We ran TM on MgAl₂SnO₆ (P3̄m1, trigonal) and found that its median of the energy distribution of optical transitions is 9.164 eV.
We ran HSE06 on Ba₂HgMoO₆ (Fm3̄m, cubic) (remark: doubtful: two programs disagree under PBEsol) and found that its median of the energy distribution of optical transitions is 8.032 eV.
When CuAl3In2Se8 (P-4) is calculated with PBEsol, the median of the energy distribution of optical transitions is 4.590 eV.
When TlSe-type indium(II) telluride ([001] axis strained uniaxially by +0.8%) is calculated with BEEF-vdW, the median of the energy distribution of optical transitions is 2.743 eV, the E_strained − E_unstrained is 0.292 meV/atom and the applied uniaxial stress (σ > 0 for tension) is 0.335 GPa.
We ran r2SCAN on CaLa₂TiO₆ (R3̄, rhombohedral) and found that its median of the energy distribution of optical transitions is 8.051 eV.
We ran PBEsol on MgGa₂HfO₆ (R3, rhombohedral) and found that its median of the energy distribution of optical transitions is 9.219 eV.
When Mg₂PN₃ (Cmc2₁, orthorhombic) (+1.5% strain along the [001] axis, no transverse cell relaxation) is calculated with PBEsol, the median of the energy distribution of optical transitions is 8.670 eV, the E_strained − E_unstrained is 1.369 meV/atom and the applied uniaxial stress (σ > 0 for tension) is 2.946 GPa.
When Mg₂Ga₂O₅ (P6₃/mmc, hexagonal) is calculated with TASK, the median of the energy distribution of optical transitions is 12.12 eV.
We ran DSH on LiAlSe₂ (lithium aluminum diselenide) (Aem2, orthorhombic) and found that its median of the energy distribution of optical transitions is 7.799 eV.
We ran PBEsol on AlBiO3 (C2/m) (+1% biaxial strain in the (001) plane) and found that its median of the energy distribution of optical transitions is 6.144 eV, its E_strained − E_unstrained is 1.086 meV/atom and its avg. in-plane stress (+ = tension) is 1.695 GPa.
We ran r2SCAN on ordered Hg₀.₁₂₅Cd₀.₈₇₅S₀.₇₅Se₀.₂₅ (P3m1, trigonal) and found that its median of the energy distribution of optical transitions is 5.635 eV.
When Ba2Bi2O5 (P21/c) is calculated with SCAN, the median of the energy distribution of optical transitions is 6.263 eV.
We ran r2SCAN on NaGaTe2 (P-4m2) and found that its median of the energy distribution of optical transitions is 4.662 eV.
We ran r2SCAN on YLuN₂ (P3̄m1, trigonal) and found that its median of the energy distribution of optical transitions is 4.091 eV.
We ran r2SCAN on Ag₂GeSSe₂ (Cmc2₁, orthorhombic) and found that its median of the energy distribution of optical transitions is 4.130 eV.
When Cu₂CdSiSe₄ (I4̄2m, tetragonal) (using the Cu₂CdGeSe₄ cell parameters) is calculated with PBEsol, the median of the energy distribution of optical transitions is 3.422 eV.
We ran r2SCAN on ScAlTa₂O₈ (P2, monoclinic) and found that its median of the energy distribution of optical transitions is 8.943 eV.
When RbScGaF7 (Amm2) is calculated with PBEsol, the median of the energy distribution of optical transitions is 12.32 eV.
When 2H-silver aluminium oxide (+2.4% biaxial strain parallel to (112̄0), zero out-of-plane strain) is calculated with MS0, the median of the energy distribution of optical transitions is 4.708 eV, the E_strained − E_unstrained is 16.28 meV/atom and the avg. in-plane stress (+ = tension) is 9.691 GPa.
We ran HSE06+BSE on TeSe₃O₈ (Pm, monoclinic) ([010] axis strained uniaxially by +2%) and found that its median of the energy distribution of optical transitions is 6.412 eV.
When β-plumbous oxide ([010] axis strained uniaxially by +2%) is calculated with r2SCAN, the median of the energy distribution of optical transitions is 5.227 eV.
We ran SCAN on cubic antiperovskite Ca₃GeO (Pm3̄m, cubic) (remark: doubtful) and found that its median of the energy distribution of optical transitions is 2.238 eV.
We ran TASK on HfSe₃ (hafnium triselenide) (P2₁/m, monoclinic) ((001) in-plane biaxial strain of -2%) and found that its median of the energy distribution of optical transitions is 4.975 eV.
When CsMgIrCl6 (P312) is calculated with SCAN+rVV10, the median of the energy distribution of optical transitions is 9.773 eV.
We ran AM05 on Zr₂N₂Te (Immm, orthorhombic) (+3% biaxial strain parallel to (001), zero out-of-plane strain) and found that its median of the energy distribution of optical transitions is 3.432 eV.
When In₄Al₂Sb₃As₃ (P4̄m2, tetragonal) ((001) in-plane biaxial strain of +2.4%) is calculated with TASK, the median of the energy distribution of optical transitions is 4.285 eV.
When PbSnO₂ (Pmmn, orthorhombic) (using the BaSnO₂ cell parameters) is calculated with rev-vdW-DF2, the median of the energy distribution of optical transitions is 4.089 eV.
When Sr₂Ca₂Bi₂Se (I4/mmm, tetragonal) (under 4 GPa) is calculated with r2SCAN, the median of the energy distribution of optical transitions is 3.310 eV.
We ran MS2 on La2ScAlO6 (R-3) and found that its median of the energy distribution of optical transitions is 8.639 eV.
We ran r2SCAN on CsAgCdSe₂ (I4̄m2, tetragonal) (using the CsAgCdTe₂ cell parameters) and found that its median of the energy distribution of optical transitions is 5.040 eV.
When SbGaO₃ (Pnma, orthorhombic) is calculated with MS-PBEl, the median of the energy distribution of optical transitions is 6.010 eV.
When Sr4Zr3O10 (I4/mmm) is calculated with TASK, the median of the energy distribution of optical transitions is 10.19 eV.